Calculated properties

[r2SCAN] intermetallic Mg3CrRh4 [P4/mmm]: d_NN(Cr–Rh) = 2.62 Å, d_NN(Mg–Rh) = 2.62 Å
[r²SCAN+rVV10] barium lanthanum aluminum selenide (BaLaAlSe4) [P21/m] (remark: elastically unstable): single-crystal elastic constant C44 = 18.5 GPa, single-crystal elastic constant C55 = 29.0 GPa, single-crystal elastic constant C66 = -8.7 GPa, single-crystal elastic constant C15 = -18.6 GPa, single-crystal elastic constant C25 = 0.3 GPa, single-crystal elastic constant C35 = 3.6 GPa
[r2SCAN] intermetallic ScCo2Al10 [Cmcm]: imaginary part of the dielectric constant due to interband transitions at 3 eV = 24, imaginary part of the dielectric constant due to interband transitions at 5 eV = 9.2
[r2SCAN] intermetallic V6WRe [P4/mmm]: D(E_F) = 1.12 per eV per atom
[r2SCAN] copper oxide (Cu2O3) [Cmmm]: imaginary part of the dielectric constant due to interband transitions at 3 eV = 8.0, imaginary part of the dielectric constant due to interband transitions at 5 eV = 2.2
[HSE06] C5H5AgN2O4 [C2/c]: theoretical band-gap energy = 3.99 eV
[r2SCAN] strontium palladium silver germanide (Sr2Pd4AgGe3) [P-4m2]: width of the energy range where the principal components of Re ε differ in sign = 0.00 eV, mean imaginary part of the interband dielectric function from 800 to 2500 nm = 33
[r2SCAN] calcium magnesium rhodium oxide (Ca2MgRhO6) [C2/m]: dE_g/dP = -10.3 meV/GPa, theoretical change in band gap per unit volumetric strain = 1.45 eV, theoretical change in the smallest direct energy gap per unit volumetric strain = 1.08 eV, d(log moment)/d(log volume) = 0.23, bulk modulus B = 142 GPa
[r2SCAN] Al2 Ba3 O16 P4 [P-1]: ΔE_f = -3.02 eV per atom
[r2SCAN] europium rhodium boride (Eu3Rh8B6) [Fmmm]: ΔE_f = -0.70 eV per atom
[r2SCAN] intermetallic RbKIn2Pb2 [P4mm]: ε′(633 nm) = 5.6, imaginary relative permittivity (2nk) at 633 nm = 11
[r2SCAN] ruthenium gallium antimonide (Ru6Ga5Sb) [Immm]: main component V_zz of the EFG tensor at Sb = 1.06 ×10²¹ V/m², Sb-site field-gradient asymmetry parameter = 0.57, Sb quadrupolar coupling constant C_Q (absolute value) = 13.9 MHz, highest pure quadrupole resonance frequency of antimony = 3.95 MHz
[r²SCAN shifted to the HSE06 gap] Cd2Si2As3P [C2]: theoretical absorption edge offset above E_g = 0.28 eV, optical absorption edge at 10 μm⁻¹ (direct transitions only) = 2.63 eV, direct contribution to the absorption coefficient at 589 nm = 1.7 per μm, maximum theoretical PV efficiency for a 0.5-micrometer-thick absorber (direct absorption only) = 21.3 %
[r2SCAN] Sr5V3O12Cl [P63/m]: Cl quadrupolar coupling constant C_Q (absolute value) = 4.90 MHz, highest pure quadrupole resonance frequency of chlorine = 2.45 MHz
[r²SCAN+rVV10] yttrium scandium antimonide (Y3ScSb2) [Ibam]: Sb quadrupolar coupling constant C_Q (absolute value) = 40.1 MHz, highest pure quadrupole resonance frequency of antimony = 11.3 MHz
[r2SCAN] LiCu2O2 [Pnma]: single-crystal elastic constant C11 = 186 GPa, single-crystal elastic constant C12 = 48.3 GPa, single-crystal elastic constant C13 = 54.5 GPa, single-crystal elastic constant C22 = 242 GPa, single-crystal elastic constant C23 = 56.0 GPa, single-crystal elastic constant C33 = 169 GPa
[r²SCAN+U+rVV10] Li3MoBr8 [P2]: net spin moment = 0.09 μB/atom
[r2SCAN] B2 Cs1 O6 Ta1 [Pmn21]: avg. Bader charge (Cs) = 0.91 e, avg. Bader charge (Ta) = 3.11 e, avg. Bader charge (B) = 2.42 e, avg. Bader charge (O) = -1.48 e
[r2SCAN] Ag2CuPO4 [P1]: Ag 4d electron count per atom (filled states) = 9.9, centre of gravity of the occupied Ag 4d states with respect to the top of the valence band = -2.91 eV, Cu 3d electron count per atom (filled states) = 9.6, centre of gravity of the occupied Cu 3d states with respect to the top of the valence band = -1.24 eV, P 3p electron count per atom (filled states) = 1.1, centre of gravity of the occupied P 3p states with respect to the top of the valence band = -6.98 eV
[r2SCAN] BiCuPtS3 [P212121]: m*_h,b = 0.58 m₀, effective mass of holes in the c direction = 1.4 m₀, effective hole mass parallel to a = 3.5 m₀
[r2SCAN] intermetallic CaScIn2 [Fm-3m]: ΔE_f = -0.49 eV per atom
[r2SCAN] WRu2Ir [Ama2]: ħω_p = 4.67 eV, RMS Fermi velocity = 4.24 ×10⁵ m/s, product of electrical resistivity ρ and carrier mean free path λ = 11.2 ×10⁻¹⁶ Ω m², lowest plasma frequency ω_p = 4.49 eV, largest intraband plasma frequency = 4.81 eV, figure of merit ρλ along the optimal transport axis = 10.8 ×10⁻¹⁶ Ω m²
[HSE06] Zr6AsCl15 [Im-3m]: theoretical min. direct gap = 1.88 eV, theoretical fundamental gap including spin–orbit effects = 1.85 eV
[r2SCAN] nickel platinum antimonide (Ni8Pt2Sb) [C2/m]: platinum site moment = 0.29 μ_B